| Formula | Space group | Case | Theory | Remark | Result |
|---|---|---|---|---|---|
| C54 TiGe2 | - | (010) face, film 10.7 angstroms in thickness | WC | - | density of electronic states g(E) within roughly 0.2 eV on either side of the Fermi level 0.523 states/eV per atom |
| copper nickel oxide (CuNiO2) | I4_122 | - | rev-vdW-DF2 | doubtful: it includes the strain energy of another functional's geometry | ΔHf -0.9 eV/atom |
| Ge2 Si1 | C222_1 | - | r2SCAN | - | atomic volume 20 Å^3/atom |
| ruthenium cobalt lead oxide (RuCoPbO6) | P312 | - | r2SCAN | - | density of electronic states g(E) within roughly 0.4 eV on either side of the Fermi level 0.386 states/eV per atom; spin polarization near the Fermi level 58.22 %; largest atomic spin magnetic moment 1.004 μ_B |
| YGa6Al intermetallic | P4/mmm | neutral Ga vacancy (V_Ga) (site 1 of 2), 64-atom simulation cell | r2SCAN | - | density of electronic states g(E) within roughly 0.4 eV on either side of the Fermi level 0.388 states/eV per atom |
| CaPt4Ga6 intermetallic | P-6m2 | Pt-site Ag (Ag_Pt) (10-fold site), site fraction 1/12 | GAM | - | density of electronic states g(E) within roughly 0.4 eV on either side of the Fermi level 0.354 states/eV per atom |
| Mg1 S1 Se1 Zn1 | P6_3mc | (10-10) face, film 10.4 angstroms in thickness | r2SCAN | - | ionisation energy 5.9 eV |
| Ni8PdAuSn2 | P-1 | - | r2SCAN | - | density of electronic states g(E) within roughly 0.4 eV on either side of the Fermi level 1.268 states/eV per atom; energy relative to the composition-weighted average of Ni4AuSn and Ni4PdSn in their C2/m forms 1.627 meV atom⁻¹ |
| PtPd6Au2 intermetallic | C2/m | (100) face, film 8.3 angstroms in thickness | HSE06 | doubtful: it includes the strain energy of another functional's geometry | surface formation energy 1.5 J m⁻² |
| Ge1 N8 Si2 Sn3 | Cm | - | r2SCAN | - | atomic volume 11 Å^3/atom |
| Mg1 Pb2 S1 Se2 | Imm2 | (100) face, film 4.1 angstroms in thickness | HSE06 | - | electron affinity 2.7 eV |
| magnesium mercury zinc sulfide (Mg2HgZn5S8) | P3m1 | - | HSE06 | - | theoretical width of the largest electronic gap close to EF 2.167 eV; theoretical energy gap between occupied and unoccupied states 2.167 eV |